Calculated properties

[HSE06 (relaxed in HSE06)] interstitial O in amorphous In2O3, at a site where it rests at charge 0 as a peroxide ion, with O bonded to In at 2.12 Å, In at 2.20 Å, and O bonded to In at 2.17 Å, In at 2.21 Å (remark: a learned potential made the glass; not checked against measurements, and a related check on crystals missed; the RPA puts such levels lower in energy; one site in one model; includes a lasting rearrangement of the glass): transition level below conduction band (0/-2) = 0.71 eV
[HISS] fluorine-on-oxygen substitutional defect in amorphous indium-gallium-zinc oxide (In:Ga:Zn molar ratio of 1:1:2), where the host O had one 1.97 Å bond to Zn and three bonds to In of 2.12, 2.17 and 2.30 Å (remark: a learned potential made the glass; not checked against measurements; one site in one model; one of its charges may have a lower form; includes a lasting rearrangement of the glass): transition level below conduction band (+1/-1) = 0.10 eV
[HSE06] interstitial O in amorphous InGaZnO4 of low density (5.53 g/cm³), at a site where it rests at charge 0 as a peroxide ion, with O bonded to Ga at 1.94 Å, In at 2.19 Å, and O bonded to Ga at 2.02 Å, In at 2.14 Å (remark: a learned potential made the glass; not checked against measurements, and a related check on crystals missed; the RPA puts such levels lower in energy; one site in one model): transition level below conduction band (0/-2) = 1.13 eV
[r2SCAN] F_O defect in a-Ga-Zn-O (Ga/Zn = 5/1), O site, d(Ga–O) = 1.83, 1.84, 1.92 Å in the defect-free cell (remark: a learned potential made the glass; not checked against measurements; one site in one model; one of its charges may have a lower form; the ion has left its site, so it's more like an interstitial near a neutral vacancy; includes a lasting rearrangement of the glass): transition level below conduction band (+1/-1) = -0.06 eV
[DD-PBE0] chlorine-on-oxygen substitutional defect in amorphous indium-gallium-zinc oxide (In:Ga:Zn molar ratio of 2:3:1), site-averaged (remark: a learned potential made the glass; not checked against measurements; some of its traps are shallow in r2SCAN, and may ionise in a larger cell): transition level below conduction band (+1/-1) = -0.13 eV
[HISS] H at an interstitial site in amorphous Sn-Zn oxide (Sn:Zn = 1:1 at. ratio), N = 155 atoms, sample 3 (remark: a learned potential made the glass; not checked against measurements): transition level below conduction band (+1/-1, between each charge's most stable site, counting only the hydride at -1) = -0.79 eV, transition level below conduction band (+1/-1, between each charge's most stable site) = 0.07 eV